Simulation summary

At the r²SCAN ΔSCF on r²SCAN+rVV10 geometries level, a Hf atom (in C11H13Hf; bonded to H and 11 C, and to 2 Ru of the surface) of reacted HfCp2Me2 (split into C11H13Hf (on Ru) and CH3 (on Ru)) on pristine ruthenium (0001) substrate (coverage 0.99 per nm²) (remark: not checked against measurements; other products may be lower; less sure for a transition metal in a compound) shows a core-level Hf 4f7/2 binding-energy shift (relative to Hf bonded to 12 C in gaseous HfCp2Me2, after adding the adsorbate-free surface's work function) of -0.33 eV, an initial-state part of the Hf 4f7/2 shift (relative to Hf bonded to 12 C in gaseous HfCp2Me2, after adding the adsorbate-free surface's work function) of 2.25 eV and a final-state (screening) part of the Hf 4f7/2 shift (relative to Hf bonded to 12 C in gaseous HfCp2Me2, after adding the adsorbate-free surface's work function) of -2.58 eV.